otherwise bare Si(001)-2×1 surface with a full top layer of Ge atoms, neutral Te atom on Si's site, surface supercell of 2.36 nm² | rev-vdW-DF2//r²SCAN+rVV10 (remark: r2SCAN+rVV10 missed its lab check; includes a rearrangement of the surface; may include the trapping of the dopant's carrier) | segregation energy from the ninth atomic layer to the third atomic layer (under a dimer row) (negative if favourable): -0.75 eV | segregation energy from the ninth atomic layer to the fourth atomic layer (under a dimer row) (negative if favourable): -0.98 eV
MgZnO$_2$ (Pmc2₁) containing 6.6×10²⁰ cm⁻³ Mo dopants on Zn sites (Mo occupancy of 3.12% of the Zn sites), ordered alloy, periodic array of neutral dopants, at the undoped r2SCAN lattice, site symmetry 1, no spin-orbit coupling | LAK on r²SCAN geometries (remark: not checked against measurements; another form is close in energy, and other methods may prefer it) | magnetic moment per dopant: 3 μB | magnetic moment on Mo: 2.37 μB | magnetic moment on Mo's neighbors: 0.25 μB
bare Pt(111), intact adsorbed MoO2Cl2, coverage 0.94 per nm² | r²SCAN on r²SCAN+rVV10 geometries (remark: partly dissociated, with a bond stretched by over 18%) | work function with the adsorbate: 6.01 eV
AlAs, (H$_\text{i}$ + C$_\text{As}$) complex, charge -2, C2v symmetry, local vibrational mode: the 2nd highest of 14 | r2SCAN | share of the mode's kinetic energy (on the defect's H): 0.96 | share of the mode's kinetic energy (on the defect's C): 0.03 | angle of the motion from a ⟨100⟩ direction (for the defect's H): 1 degrees
ordered AlSb$_{0.5}$As$_{0.5}$ in P-4m2, Ar$_\text{i}$, alloy with ordered site occupancies | DD-RSH-CAM (remark: the carriers may be the host's own; a charge may not be stable; a lower state may be missing; spin-orbit coupling matters here, and is left out; this method missed its lab check) | transition level above valence band (+2/0): 0.07 eV | transition level below conduction band (+2/0): 1.35 eV
diffusion of the interstitial F along the Σ3 (111)[1-10] symmetric tilt grain boundary in CsCl-type RuAl | PBEsol (remark: not checked against measurements) | migration barrier (along [1-10]): 1.67 eV | migration barrier (along [11-2]): 1.67 eV | migration barrier in the easiest direction minus the bulk's: 1.55 eV | migration barrier in the easiest direction minus the bulk's, plus the segregation energy: -1.07 eV
TaBr$_5$ adsorbed on Al-terminated Al$_3$Ta(110) with 17.2 × 10¹⁴ atoms/cm² of predeposited Al, A = 1.4 nm² | rev-vdW-DF2 | shortest bond from adsorbate Ta to surface Al: 2.69 Å | shortest bond from adsorbate Br to surface Al: 2.49 Å | longest Ta-Br bond length within the adsorbate: 2.83 Å
Al in Fm-3m, Ru migration by the vacancy mechanism, on Al's site, paired with a vacancy of Al | optB86b-vdW on r²SCAN geometries (remark: not checked against measurements) | migration barrier (in all three dimensions): 1.84 eV | top of the highest hop in which the guest moves (above the lowest guest-vacancy pair): 1.84 eV | solute-vacancy binding energy (positive if they attract): -0.06 eV
cation-substituted wurtzite AlN with 25 Mg and 25 Zr atoms per 100 cation sites and the dopants filling whole columns normal to the basal plane, fully relaxed Al$_{24}$Mg$_{12}$Zr$_{12}$N$_{48}$ supercell | r²SCAN+rVV10 | mean bond length of Zr: 2.094 Å
Ir in Fm-3m, silver impurity atom on the (111) facet, (332) vicinal, no reconstruction, step B (close-packed, triangular microfacet), 12.5 Å terraces, 1 Ag/8.1 Å of step, vs. first-layer Ag_Ir at mid-terrace | r²SCAN+rVV10 on rescaled PBEsol geometries (remark: not checked against measurements) | site energy (in place of a step-edge Ir atom): -0.58 eV | site energy (in place of a top-layer Ir atom at the step's foot): 0.96 eV | site energy (attached to the step as an adatom, with the extra Ir atom at the bulk's energy): -0.58 eV | site energy (as an adatom on the terrace, with the extra Ir atom at the bulk's energy): -0.07 eV
bilayer of PtSSe (Se-Pt-S from the bottom) on PtSe$_2$ in AbC BaC stacking, stacking sequence read from the bottom up, capital letters denote anions, lattice-matched by strain | HSE06 on r²SCAN+rVV10 geometries (remark: not checked against measurements) | theoretical band gap: 1.45 eV
ferroelectric orthorhombic HfO$_2$, (v$_\text{O}$ + Ti$_\text{Hf}$) complex, charge +1, spin 1/2, on the O site with 4 Hf at a mean 2.18 Å, about C1 symmetry, nucleus: O with 3 Hf at 2.09 to 2.32 Å and 1 Ti at 2.23 Å, 2.23 Å from the atom with the most spin | PBEsol on HSE06 geometries (remark: the electron may be partly the host's own) | isotropic ¹⁷O hyperfine coupling a: -3.39 MHz | axial ¹⁷O hyperfine coupling b (A∥ = a + 2b): -2.28 MHz | quadrupole coupling eQVzz/h of ¹⁷O: 1.00 MHz | net spin on the atom (in its Voronoi cell): 0.029 electrons
bare (10-10) β-Si$_3$N$_4$, C atom (bonded to 3 H and Si; C-Si 1.87 Å) of intact adsorbed SiMe3(NMe2), adsorbed at an areal density of 0.76/nm² | PBEsol ΔSCF on r²SCAN+rVV10 geometries (remark: not checked against measurements; a bond of the surface opens) | core-level C 1s binding-energy shift (relative to C bonded to 3 H and Si in gaseous SiMe3(NMe2)): 1.10 eV
reaction MoH2(EtCp)2* → MoH(EtCp)2* + H* on Mo(110) precovered with 9.1 NH per nm², A = 1.75 nm² | harmonic transition-state theory on r²SCAN+rVV10//rev-vdW-DF2 (remark: the same calculation in rev-vdW-DF2 missed its lab check on clean surfaces' barriers; the layer rearranges into a higher form than its reference, and a lower one may exist; an adsorbate's ring lies on the surface, and has nearly left its metal; the layer has a lower arrangement that the search missed; the barrier may be far too high, as the path may not begin at the reactant's lowest pose; may be too fast, as any rise to the separated fragments isn't counted) | log10 of the forward rate constant in s⁻¹ (200 °C): 9.3 | log10 of the forward rate constant in s⁻¹ (300 °C): 10.0 | log10 of the forward rate constant in s⁻¹ (400 °C): 10.4
an O vacancy near the interface of HfO2 on GaAs(110), 0.0 Å into the GaAs from interface 1, the upper (110) face of GaAs against HfO2, at a site bonded to 1 Ga + 1 Hf | HSE06 (remark: one site in one model; one charge is only metastable; this method missed its lab check) | transition level above valence band of GaAs (+2/0): -0.05 eV | transition level below conduction band of GaAs (+2/0): 1.29 eV | transition level above valence band of amorphous HfO2 (+2/0): 3.45 eV | transition level below conduction band of amorphous HfO2 (+2/0): 2.11 eV | transition level above valence band of GaAs (+1/0): -0.13 eV | transition level below conduction band of GaAs (+1/0): 1.38 eV
amorphous In-Ga-Zn-O (In:Ga:Zn = 5:1:6), In atom (bonded to 5 O; 3.65 Å from the defect) at interstitial H (charge -1; as a hydroxyl; nearest metals In at 2.7 Å, Zn at 2.7 Å, Ga at 2.8 Å, Zn at 2.8 Å and Zn at 3.3 Å) | r2SCAN (remark: such values missed their lab check, which had only other elements; a learned potential made the glass; it may ionize in a larger cell; metals trap two of the electrons, and in HSE06 such forms are almost never as stable as charge +1) | quadrupole coupling C_Q of ¹¹⁵In: 282 MHz | field-gradient asymmetry η: 0.82
borophosphosilicate glass with three B and two P to 14 Si (modelled as Si28B6P4O75), reaction P-O + HCl → P-Cl + H-O of one molecule with one P-O bond, at one 1.57 Å bond picked for a low transition state, with the attacked P bonded to 4 O, and the leaving O to 1 P and 1 Si at an angle of 151° to the bond, with the molecule beside it, before it reacts | r²SCAN+rVV10 (remark: the glass is a bond-switching model) | distance from the attacked P to the leaving O: 1.55 Å | distance from the attacked P to the molecule's Cl: 3.61 Å | distance from the molecule's Cl to the transferred H: 1.34 Å | distance from the leaving O to the transferred H: 3.86 Å
complex of one oxygen vacancy and 2 hydrogen atoms near the m-HfO$_2$(001)/a-SiO$_2$ interface, 2.0 Å from interface 1 on the amorphous SiO$_2$ side | HISS (remark: one site in one model; not checked against measurements) | passivation reaction energy (negative if exothermic) exchanging atoms with H2 molecules (Fermi level at mid-gap of monoclinic HfO2): -0.26 eV
Y-O bond breaking by HF(aq) plus H$_3$O⁺(aq) in Y$_2$O$_3$ modeled as an Y(OH)F(H$_2$O)-OY(OH)$_2$(H$_2$O) cluster, 3 additional H2O treated explicitly, pre-associated etchant at 1 mol dm⁻³, initial addition of the new group to the metal as an alternative to the lowest route found | PBE0-D3(BJ)/SMD//B3LYP-D4 (remark: this method missed its lab check; the metal has fewer neighbors than in many solids, so may react far more easily than its film; the metal may hold too few waters; ωB97M-V's barriers on metals are below measured ones; forms with a further bridge, which can be much lower, were left out) | Gibbs energy barrier at 25 °C (largest rise from the reactants or any minimum reached first): 52.6 kJ/mol
Ga replacing Al near the interface of an amorphous Al$_2$O$_3$ layer on amorphous InGa$_3$Zn$_2$O$_8$, 0.3 Å into the amorphous Al2O3 from interface 2, at a site bonded to 4 O, Fermi level at the VBM of amorphous InGa3Zn2O8, against α-Ga and fcc Al | HISS (remark: one site in one model; a hybrid's energy for a metal is a doubtful reference; not checked against measurements) | formation energy (charge +2): -0.19 eV | formation energy (charge +1): 1.77 eV | formation energy (charge 0): 3.01 eV
amorphous In-Ga-Zn oxide (In:Ga:Zn = 1:3:2), Ga atom (bonded to 4 O; 2.96 Å from the defect) at an O vacancy holding one H (charge +1; as H on metal; the missing O was bonded to 2 Ga and 2 Zn; nearest metals Zn at 1.7 Å, Ga at 1.9 Å, Ga at 2.3 Å, Zn at 2.4 Å and Ga at 3.4 Å) | LAK on r²SCAN geometries (remark: such values missed their lab check; a learned potential made the glass) | quadrupole coupling C_Q of ⁷¹Ga: -18.8 MHz
Ag monomer at a close-packed step on Ni(100) | transition-state theory on r²SCAN+rVV10 with RPBE's prefactor (remark: this method missed its lab check on barriers) | rate per path of descending the step by a hop (25 °C): 0.030 s⁻¹ | rate per path of descending the step by a hop (100 °C): 18 s⁻¹ | rate per path of descending the step by a hop (250 °C): 27000 s⁻¹ | rate per path of descending the step by a hop (400 °C): 1.5e+06 s⁻¹
wurtzite GaN in P63mc, As on N's site next to B on Ga's site, charge +1, spin 1/2, about Cs symmetry, nucleus: Ga with 3 N at 1.92 to 1.93 Å and 1 As at 2.31 Å, 2.31 Å from the atom with the most spin | r²SCAN on HSE06 geometries | quadrupole coupling eQVzz/h of ⁶⁹Ga: 16.2 MHz | net spin on the atom (in its Voronoi cell): 0.011 electrons
water-only wet etch step on an oxidized Hf nitride surface (cluster HfF$_3$-NHHf(OH)$_3$, Hf-N bond hydrolyzed), hydrolysis in pure H₂O, 3 explicit waters in addition to the reactants | r²SCAN-D4/SMD//B3LYP-D4 (remark: this method missed its lab check; includes the metal's uptake of water; the metal may hold too few waters; forms with a further bridge, which can be much lower, were left out) | Gibbs energy of the reactant complex relative to the separated reactants (25 °C): -195.4 kJ/mol | Gibbs energy of the transition state relative to the separated reactants (Hf-N breaks, 25 °C): -138.2 kJ/mol | Gibbs energy of the product complex relative to the separated reactants (25 °C): -231.0 kJ/mol
peroxyacetic acid/HF oxidation of the Si-Si bond in the silicon cluster model SiH$_2$(OH)-SiH$_3$, in water, +3 explicit H2O, [preassociated etchant] = 1 M, stepwise oxidation | LC-ωPBE-D3(BJ)/SMD//B3LYP-D4 (remark: this method missed its lab check; the change with temperature is unreliable) | log10 of the Eyring rate per bond in s⁻¹ (80 °C, 1 mol/L of preassociated etchant): -3.4
ScN (110) surface in Fm-3m, stepped cleavage, slab 15.9 Å thick, in-plane lattice vectors of 4.50 and 6.36 Å, top nitrogen atom | r2SCAN | Bader charge: -1.84 e | shortest N-Sc distance: 2.085 Å
Ge, Os$_\text{Ge}$, most stable configuration of each charge state | HSE06 (remark: one charge would lose its carrier to a band) | transition level above valence band (0/-1): 0.80 eV | pressure coefficient of the transition level's height above the valence band (0/-1): 12 meV/GPa | pressure coefficient of the transition level's depth below the conduction band (0/-1): 39 meV/GPa
AlCl3 adsorbed on Al/Ni-terminated NiAl(110) precovered with 3.2 PF3 per nm², 0.94 nm² cell | r²SCAN+rVV10//rev-vdW-DF2 (remark: the same calculation in rev-vdW-DF2 missed its lab check on clean surfaces) | adsorption energy (negative if bound): -1.64 eV | change in adsorption energy from the clean surface (positive if weaker): 0.19 eV
B diffusion along the coherent interface of W(001) with TiN(001), coincidence-site match of 1:1 surface cells, θ = 0°, TiN strain 5.9%, 5.9% | PBEsol (remark: the same calculation in r2SCAN missed its lab check; an idealized interface) | segregation energy from its most stable site in bulk W (negative if bound): -1.57 eV
quartz-type GeO$_2$, (v$_\text{O}$ + P$_\text{Ge}$) complex, charge -1, atom: O with 1 P at 1.48 Å, part of the defect | HSE06 ΔSCF on r²SCAN geometries (remark: such values missed their lab check) | core-level O 1s binding-energy shift (relative to the perfect crystal): -1.41 eV
amorphous In-Ga-Zn oxide (In:Ga:Zn = 1:1:2), O atom (bonded to 2 In and 2 Zn; 2.73 Å from the defect) at interstitial H (charge -1; as H on metal; nearest metals Zn at 1.7 Å, Zn at 1.8 Å, Zn at 2.8 Å, Zn at 3.0 Å and In at 3.0 Å) | LAK on r²SCAN geometries (remark: such values missed their lab check; a learned potential made the glass; usually not the lowest form at this charge) | quadrupole coupling C_Q of ¹⁷O: -2.26 MHz
CuAu-I ordered In$_{0.5}$Ga$_{0.5}$As, Cd$_\text{Ga}$, In and Ga in alternate (001) planes (the real alloy is mostly random), charge -1, atom: As with 1 Ga at 2.42 Å, 2 In at 2.59 Å and 1 Cd at 2.62 Å, 2.6 Å from the defect | r²SCAN ΔSCF (remark: such values missed their lab check; one k-point can split like atoms by about 0.3 eV) | core-level As 3d binding-energy shift (relative to the perfect crystal): -0.54 eV | initial-state part of the As 3d shift (relative to the perfect crystal): -0.56 eV | final-state (screening) part of the As 3d shift (relative to the perfect crystal): 0.02 eV